DFT results

formula, functional, remark, mean density of states in a window of roughly ±0.4 eV centred on E_F [states/eV per atom], spin polarisation near the Fermi level [%]
full-Heusler Co₂FeGe, r2SCAN, doubtful, 0.226, 38.12